When gaseous AlCl3(C2H4)⁻ (doublet, anion of: trichloro(ethylene)aluminium) is calculated with ωB97X-D3(BJ), the largest Cl-Al-Cl angle is 109 degrees.